Simulation summary

amorphous Ga-Zn oxide (Ga:Zn = 1:5), O atom (bonded to 2 Ga and 1 Zn; 2.81 Å from the defect) at an O vacancy holding two H (charge 0; as two H on metals; the missing O was bonded to 4 Zn; nearest metals Zn at 1.7 Å, Zn at 1.8 Å, Zn at 2.8 Å, Zn at 2.9 Å and Zn at 3.7 Å); HSE06 on r²SCAN geometries (remark: such values missed their lab check; a learned potential made the glass; the sign means little, as η is near 1); nuclear quadrupole coupling constant C_Q of ¹⁷O -4.91 MHz
low-density amorphous InGaZnO₄ (4.75 g/cm³), O atom (bonded to 3 In; 2.94 Å from the defect) at an O vacancy holding two H (charge 0; as two H on metals; the missing O was bonded to 2 In, 1 Ga and 1 Zn; nearest metals In at 2.0 Å, Ga at 2.3 Å, In at 2.5 Å, Zn at 2.5 Å and Zn at 3.4 Å); LAK on r²SCAN geometries (remark: such values missed their lab check; a learned potential made the glass); nuclear quadrupole coupling constant C_Q of ¹⁷O 5.04 MHz